DFT results

Bi1 Ca6 Cl6 P1 (P4/mmm) by GGA-PBEsol → enthalpy of formation -1.9 eV/atom